HfGeO4 (P-4m2, #115) / DFT-LDA (remark: doubtful) / hole mass (harmonic mean over directions): 1.643 m_e
Pd2Co7 (P-62m, #189) / r2SCAN meta-GGA / lowest optical phonon at the zone centre (negative if imaginary): -108.0 cm⁻¹
Ba3PSb (Pmmn, #59) / TASK / median energy of the optical transitions: 4.661 eV
C4H12Si (Pnma, #62) / r²SCAN+D3(BJ) / mean electron effective mass: 0.58 m_e
SnPt2Y (P63/mmc, #194), uniaxially strained by -1.5% along [1-100] / r2SCAN meta-GGA / volume: 20.1 Å³/atom
IrAgCo4Ti2 (P4/mmm, #123) / DFT (PBEsol) / volume: 12.4 Å³/atom
SnSeO5 (C2/c, #15), pressure: 3 GPa / r2SCAN meta-GGA / longest distance from Sn to its first shell of neighbours: 2.134 Å / change in volume: -4.717 %
Ga4Cu3PdY2 (P-4m2, #115) / PET-OMat-S (machine-learned potential) (remark: without LO-TO splitting) / highest zone-center phonon frequency: 248 cm-1
LaPd5Al4 (P4/mmm) / DFT (PBEsol) (remark: without LO-TO splitting) / highest zone-center phonon frequency: 328 cm-1
Nb8In (I4/mmm) / PET-OMAD-S (machine-learned potential) / volume: 18.0 Å³/atom
SrCaMgPAs (Cmc21), +3.6% biaxial strain in the (100) plane, other dimensions held / DFT (PBEsol) / hole mass (harmonic mean over directions): 0.422 m_e / energy relative to the unstrained cell: 18.97 meV/atom / mean in-plane stress, positive in tension: 3.182 GPa
Nb5B6 (Cmmm), +0.5% uniaxial strain along [010] / DFT (PBEsol) / density of states within about 0.4 eV of the Fermi level: 0.286 states/eV per atom / energy relative to the unstrained cell: 0.388 meV/atom / uniaxial stress, positive in tension: 2.470 GPa
Np2Te5 (P42/nmc, #137), uniaxially strained by +0.5% along [110] / r2SCAN meta-GGA / theoretical band gap: 0.00 eV
FeKSe2 (C2/c, #15) / r2SCAN meta-GGA / mean electron effective mass: 3.13 m_e
Ga3Co7 (C2/m, #12) / MACE-MPA-0 (machine-learned potential) / shear modulus (Hill average): 66.16 GPa / Young's modulus (Hill average): 177.9 GPa / Poisson's ratio (Hill average): 0.344 / longitudinal speed of sound in a polycrystal: 5.618 km/s / transverse speed of sound in a polycrystal: 2.736 km/s / elastic Debye temperature: 403.4 K
C7H5IO2 (P21, #4), pressure: 1.5 GPa / DD-r²SCANH / theoretical smallest direct gap: 3.723 eV
TaTiLuO6 (P-31c, #163) / SevenNet-0 (machine-learned potential) / volume: 12.2 Å³/atom
Cd2Al2SiGeO8F2 (C2) / HSE06 hybrid DFT / lattice constant a: 6.427 Å / lattice constant b: 8.599 Å / lattice constant c: 7.043 Å / density: 5.157 g/cm³ / mean distance to the nearest neighbour: 1.806 Å / β of the conventional cell: 115.5 °
CoHfYGe2 (I-4m2, #119) / MACE-MPA-0 (machine-learned potential) / volume: 18.6 Å³/atom
InTl2Br4Cl (I4mm, #107), using the Cs2InBr4Cl cell parameters / HSE06 hybrid DFT / theoretical smallest direct gap: 4.175 eV
ZnTe / DD-PBE0 / theoretical smallest direct gap: 1.832 eV; vs measured: band gap = 2.25 eV (zinc blende)
AlSCl (R3m, #160) / PET-MAD-S 1.6+D3(BJ) (machine-learned potential) / volume: 23.0 Å³/atom
IrAsTe (Pca21), -1.5% uniaxial strain along [010] / r²SCANh / theoretical band gap: 1.51 eV
Pb4SnSe3Te2 (R3m) / DFT (PBEsol) / formation energy: -0.44 eV/atom